Q: What does HSE06+D3 give for TlIn2O3(OH)3 (Pmn21)?
A: The ΔH_f is -1.3 eV per atom.